[r²SCAN] AuEu₃O₆ (space group P1̄, no. 2): density ρ = 8.72 g/cm³, formation energy ΔEcp relative to the most competing phases = -18 meV atom⁻¹, E_coh per atom = 5.17 eV/atom
[r2SCAN+rVV10] FrCuCl3 (space group C2221): density ρ = 4.88 g/cm³, formation energy ΔEcp relative to the most competing phases = 20 meV atom⁻¹